Simulation summary

| compound | case | method | Al-H distance in the transition state (breaking bond) [Å] | magnitude of the transition state's imaginary frequency (rigid slab) [cm-1] | net Bader charge on the adsorbate in the transition state [e] | zero-point correction to the forward barrier [eV] |
|---|---|---|---|---|---|---|
| the reaction AlH3(N(CH3)3)* → AlH2(N(CH3)3)* + H* on Rh(111) precovered with 2.5 Me-amd per nm² | 1.57 nm² cell, Me-amd: N,N'-dimethylacetamidinate | rev-vdW-DF2 | 2.03 | 363 | 1.09 | -0.05 |